amorphous InGaZnO4 (cooled at 270 K/ps), O atom (bonded to 2 In and 2 Ga at 1.99 to 2.16 Å), defect-free, quenched sample 3 by r²SCAN with semicore states (remark: such values missed their lab check; a learned potential made the glass) => nuclear quadrupole coupling constant C_Q of ¹⁷O 3.19 MHz